DFT results

When boron at the silicon position in beta-silicon nitride (charge 0, spin 1/2, about Cs symmetry, nucleus: N with 3 Si at 1.74 to 1.75 Å, 2.81 Å from the atom with the most spin, mean of 2 alike) is calculated with HSE06, the principal ¹⁴N hyperfine value (smallest in size) is 0.91 MHz, the principal ¹⁴N hyperfine value (middle in size) is 0.91 MHz, the principal ¹⁴N hyperfine value (largest in size) is 15.5 MHz and the core-polarization part of the isotropic ¹⁴N hyperfine coupling is -4.71 MHz.